Computed values

r2SCAN+U+rVV10 shifted to the HSE06 gap predicts that Li4VI6F in Cm has a refractive index (589 nm, 9° from c) of 2.25, a RI at 589 nm (vibration direction 11° from b) of 2.38 and a refractive index n for 589 nm light polarised nearly normal to the b–c plane of 2.61.
r2SCAN+rVV10 shifted to the HSE06 gap gives Cs2Au2P2S6 in C2/m a n (λ = 589 nm, E at 7° to a) of 2.25, a n (E ∥ b, λ = 589 nm) of 2.33 and a refractive index at 589 nm nearly normal to the ab plane of 2.41.
r2SCAN+rVV10 shifted to the HSE06 gap predicts that SnGeS2 in P21/m has a n (λ = 589 nm, E at 15° to a) of 3.97, a refractive index (589 nm, 16° from c) of 4.17 and a n (E ∥ b, λ = 589 nm) of 4.26.
r2SCAN+rVV10 shifted to the HSE06 gap predicts that RbCu3Se2 in P-3m1 has a RI at 589 nm (polarization ⊥ c) of 2.72 and a n (E ∥ c, λ = 589 nm) of 2.27.